First-principles data

amorphous Ga-Zn oxide (Ga:Zn = 2:1), Ga atom (bonded to 4 O and 1 H; to 5 O without the defect; 1.94 Å from the defect) at an O vacancy holding one H (charge -1; as H on metal; the missing O was bonded to 3 Ga; nearest metals Ga at 1.9 Å, Ga at 1.9 Å, Ga at 2.3 Å, Zn at 3.2 Å and Ga at 3.3 Å); DFT-r2SCAN (remark: such values missed their lab check; a learned potential made the glass; metals trap two of the electrons, and in HSE06 such forms are almost never as stable as charge +1); ⁷¹Ga quadrupole coupling constant (C_Q): 26.9 MHz; quadrupole asymmetry parameter η: 0.30
a-In–Ga–Zn–O with cation ratio In:Ga:Zn = 1:2:1, Ga atom (bonded to 4 O; 3.88 Å from the defect) at interstitial H (charge +1; as a hydroxyl; nearest metals Ga at 2.5 Å, Ga at 2.5 Å, In at 2.6 Å, Ga at 2.9 Å and Ga at 3.3 Å); DFT-r2SCAN (remark: such values missed their lab check; a learned potential made the glass); ⁷¹Ga quadrupole coupling constant (C_Q): -14.6 MHz; quadrupole asymmetry parameter η: 0.51
a-InGaZnO4 (cooling rate 3 K/ps), Ga atom (bonded to 4 O; 3.73 Å from the defect) at interstitial H (charge -1; as a hydroxyl; nearest metals Ga at 2.4 Å, Ga at 2.4 Å, In at 2.6 Å, In at 2.7 Å and In at 2.9 Å); DFT-r2SCAN (remark: such values missed their lab check; a learned potential made the glass; metals trap two of the electrons, and in HSE06 such forms are almost never as stable as charge +1; the sign means little, as η is near 1); ⁷¹Ga quadrupole coupling constant (C_Q): -18.4 MHz; quadrupole asymmetry parameter η: 0.96
a-Ga2O3, Ga atom (bonded to 4 O; 3.47 Å from the defect) at an O vacancy (charge 0; the missing O was bonded to 3 Ga; nearest metals Ga at 1.1 Å, Ga at 1.7 Å, Ga at 2.6 Å, Ga at 3.1 Å and Ga at 3.5 Å); HSE06 on r2SCAN geometries (remark: such values missed their lab check; a learned potential made the glass); ⁷¹Ga quadrupole coupling constant (C_Q): 24.0 MHz
a-In–Ga–Zn–O with cation ratio In:Ga:Zn = 2:1:3, Ga atom (with a share of the trapped electrons; neighbours O at 1.83, 1.89 and 1.95 Å; nearest metal In at 2.63 Å; 2.14 Å from the defect) at an O vacancy holding one H (charge -1; as H on metal; the missing O was bonded to 2 In, 1 Ga and 1 Zn; nearest metals In at 2.1 Å, Zn at 2.1 Å, Ga at 2.1 Å, In at 2.2 Å and Zn at 3.3 Å); LAK on r2SCAN geometries (remark: such values missed their lab check; a learned potential made the glass; metals trap two of the electrons, and in HSE06 such forms are almost never as stable as charge +1; includes a lasting rearrangement of the glass; the sign means little, as η is near 1); ⁷¹Ga quadrupole coupling constant (C_Q): 20.3 MHz; quadrupole asymmetry parameter η: 0.95
a-In–Ga–Zn–O with cation ratio In:Ga:Zn = 3:1:2, Ga atom (bonded to 4 O; 2.54 Å from the defect) at interstitial H (charge +1; as a hydroxyl; nearest metals Zn at 2.2 Å, Ga at 2.5 Å, In at 2.6 Å, In at 2.9 Å and In at 2.9 Å); DFT-r2SCAN (remark: such values missed their lab check; a learned potential made the glass); ⁷¹Ga quadrupole coupling constant (C_Q): 16.3 MHz; quadrupole asymmetry parameter η: 0.30
a-In–Ga–Zn–O with cation ratio In:Ga:Zn = 1:1:2, Ga atom (bonded to 4 O at 1.81 to 1.89 Å) (the higher in coupling of 2 such), no defects, quench #2; r2SCAN with semicore states (remark: such values missed their lab check; a learned potential made the glass); ⁷¹Ga quadrupole coupling constant (C_Q): -12.2 MHz
a-In–Ga–Zn–O with cation ratio In:Ga:Zn = 1:3:2, Ga atom (bonded to 4 O; 3.71 Å from the defect) at an O vacancy holding two H (charge +2; as one H on metal and a hydroxyl; the missing O was bonded to 1 Ga and 3 Zn; nearest metals Ga at 1.7 Å, Zn at 2.1 Å, Zn at 2.2 Å, Zn at 2.7 Å and Ga at 3.0 Å); LAK on r2SCAN geometries (remark: such values missed their lab check; a learned potential made the glass; includes a lasting rearrangement of the glass); ⁷¹Ga quadrupole coupling constant (C_Q): 20.2 MHz
amorphous Ga-Zn-O with Ga:Zn = 5:1, Ga atom (bonded to 4 O; 3.77 Å from the defect) at an O vacancy holding one H (charge -1; as H on metal; the missing O was bonded to 2 Ga and 2 Zn; nearest metals Ga at 1.4 Å, Ga at 1.7 Å, Ga at 2.1 Å, Ga at 3.0 Å and Ga at 3.6 Å); HSE06 on r2SCAN geometries (remark: such values missed their lab check; a learned potential made the glass; metals trap two of the electrons, and in HSE06 such forms are almost never as stable as charge +1); ⁷¹Ga quadrupole coupling constant (C_Q): 15.2 MHz
amorphous In-Ga-O with In:Ga = 1:1, Ga atom (bonded to 6 O at 1.91 to 2.12 Å), no defects, quench #2; DFT-r2SCAN (remark: such values missed their lab check; a learned potential made the glass); ⁷¹Ga quadrupole coupling constant (C_Q): 7.6 MHz; quadrupole asymmetry parameter η: 0.35
a-In–Ga–Zn–O with cation ratio In:Ga:Zn = 2:3:1, Ga atom (bonded to 5 O; 3.53 Å from the defect) at an O vacancy (charge 0; the missing O was bonded to 1 In and 2 Ga; nearest metals Ga at 1.4 Å, Ga at 1.7 Å, In at 2.3 Å, Ga at 3.5 Å and Zn at 3.6 Å); LAK on r2SCAN geometries (remark: such values missed their lab check; a learned potential made the glass); ⁷¹Ga quadrupole coupling constant (C_Q): 15.3 MHz
amorphous In-Ga-O with In:Ga = 1:2, Ga atom (bonded to 5 O; to 6 O without the defect; 2.21 Å from the defect) at an O vacancy holding two H (charge +2; as one H on metal and a hydroxyl; the missing O was bonded to 4 Ga; nearest metals Ga at 1.8 Å, Ga at 2.0 Å, Ga at 2.2 Å, Ga at 2.2 Å and Ga at 3.3 Å); HSE06 on r2SCAN geometries (remark: such values missed their lab check; a learned potential made the glass); ⁷¹Ga quadrupole coupling constant (C_Q): 20.0 MHz